We ran PBEsol (partly with r2SCAN force constants) + T-matrix on an O interstitial defect (O_i) in wurtzite AlN (charge-neutral) (remark: not checked against measurements) and found that its lowest resonance frequency of phonon scattering from scattering phase shifts, sharp and broad resonances alike is 4.7 THz.
We ran r2SCAN + T-matrix on Fe on B's site in BN (F-43m) (charge -2, 3 unpaired electrons) (remark: not checked against measurements; the defect's scattering is probably a little low; a charged defect's resonance can depend on the cell's size; leaves out scattering by the defect's spin or reorientation) and found that its lowest resonance frequency of phonon scattering from scattering phase shifts, sharp and broad resonances alike is 6.7 THz.
When Cr on the Si site (CrSi) in beta-N4Si3 (uncharged, 2 unpaired e⁻) is calculated with HSE06 (partly with r2SCAN force constants) + T-matrix (remark: not checked against measurements; leaves out scattering by the defect's spin or reorientation; this method makes the pure crystal's conductivity far too high), the lowest resonance frequency of phonon scattering from scattering phase shifts, sharp and broad resonances alike is 7.1 THz.
When a Cl interstitial defect (Cl_i) in alpha-GaN (net charge +1 e) is calculated with PBEsol (partly with r2SCAN force constants) + T-matrix (remark: not checked against measurements; the defect's scattering is probably a little low; a charged defect's resonance can depend on the cell's size), the lowest resonance frequency of phonon scattering from scattering phase shifts, sharp and broad resonances alike is 2.2 THz.
We ran r2SCAN + T-matrix on interstitial Ti in C (Fd-3m) (neutral) (remark: not checked against measurements) and found that its lowest resonance frequency of phonon scattering from scattering phase shifts, sharp and broad resonances alike is 10 THz.
When vanadium on the C site in β-CSi (+3 charge state, V relaxes to an interstitial-like position next to the vacated site) is calculated with r2SCAN + T-matrix (remark: not checked against measurements; the defect's scattering is probably a little low; a charged defect's resonance can depend on the cell's size), the lowest resonance frequency of phonon scattering from scattering phase shifts, sharp and broad resonances alike is 4.5 THz.
We ran r2SCAN + T-matrix on H on the P site (HP) in zinc-blende GaP (#216) (q = +2, H displaced from the lattice site after relaxation) (remark: not checked against measurements; the defect's scattering is probably a little low; a charged defect's resonance can depend on the cell's size; rough, as an atom is too loosely held to be harmonic) and found that its lowest resonance frequency of phonon scattering from scattering phase shifts, sharp and broad resonances alike is 2.2 THz.
When Y on the Zn site (YZn) in GaInO4Zn (#160) (modeled as ordered, charge state q = +1) is calculated with r2SCAN + T-matrix (remark: not checked against measurements; the defect's scattering is probably a little low; a charged defect's resonance can depend on the cell's size; the real, disordered material conducts heat much less well), the lowest resonance frequency of phonon scattering from scattering phase shifts, sharp and broad resonances alike is 5.4 THz.
When Ta on the Sn site (TaSn) in cassiterite (O2Sn) (net charge +1 e) is calculated with HSE06 (partly with r2SCAN force constants) + T-matrix (remark: not checked against measurements; the defect's scattering is probably a little low; a charged defect's resonance can depend on the cell's size), the lowest resonance frequency of phonon scattering from scattering phase shifts, sharp and broad resonances alike is 2.6 THz.
When interstitial P in diamond-cubic Ge (Fd-3m) (charge +1) is calculated with HSE06 (partly with r2SCAN force constants) + T-matrix (remark: not checked against measurements; from a small supercell, whose images affect the defect strongly), the lowest resonance frequency of phonon scattering from scattering phase shifts, sharp and broad resonances alike is 1.2 THz.
We ran r2SCAN + T-matrix on B on the O site (BO) in MgO (#225) (uncharged, 3 unpaired e⁻) (remark: not checked against measurements; leaves out scattering by the defect's spin or reorientation) and found that its lowest resonance frequency of phonon scattering from scattering phase shifts, sharp and broad resonances alike is 9.9 THz.
We ran PBEsol (partly with r2SCAN force constants) + T-matrix on Rh on Ga's site in β-Ga2O3 (C2/m) (octahedral Ga site, neutral) (remark: not checked against measurements) and found that its lowest resonance frequency of phonon scattering from scattering phase shifts, sharp and broad resonances alike is 5.0 THz.
We ran PBEsol (partly with r2SCAN force constants) + T-matrix on the P vacancy in c-BP (net charge +1 e) (remark: not checked against measurements; from a small supercell, whose images affect the defect strongly; a lower structure may have been missed; this charge state may not be the stable one) and found that its lowest resonance frequency of phonon scattering from scattering phase shifts, sharp and broad resonances alike is 8.8 THz.
When V on Si's site in diamond cubic Si (Fd-3m) (charge -1, 2 unpaired electrons) is calculated with HSE06 (partly with r2SCAN force constants) + T-matrix (remark: not checked against measurements; leaves out scattering by the defect's spin or reorientation; from a small supercell, whose images affect the defect strongly), the lowest resonance frequency of phonon scattering from scattering phase shifts, sharp and broad resonances alike is 3.0 THz.
We ran HSE06 (partly with r2SCAN force constants) + T-matrix on H on the O site (HO) in monoclinic HfO2 (+1 charged defect at the triply coordinated oxygen position) (remark: not checked against measurements; the defect's scattering is probably a little low; a charged defect's resonance can depend on the cell's size; the host's anharmonic force constants fit less well than usual) and found that its lowest resonance frequency of phonon scattering from scattering phase shifts, sharp and broad resonances alike is 8.2 THz.
When Sb on the Zn site (SbZn) in TeZn (#216) (net charge +1 e) is calculated with r2SCAN + T-matrix (remark: not checked against measurements; the defect's scattering is probably a little low; a charged defect's resonance can depend on the cell's size), the lowest resonance frequency of phonon scattering from scattering phase shifts, sharp and broad resonances alike is 1.0 THz.